DFT results

Within LAK on r²SCAN geometries, an O atom (bonded to 1 In and 2 Ga; to 2 In and 2 Ga without the defect; 3.06 Å from the defect) at interstitial H (charge -1; as H on metal; nearest metals Zn at 1.6 Å, Zn at 1.7 Å, In at 3.2 Å, In at 3.2 Å and Ga at 3.3 Å) in amorphous InGaZnO₄ (remark: such values missed their lab check; a learned potential made the glass; usually not the lowest form at this charge) is found to have a ¹⁷O C_Q of 3.22 MHz.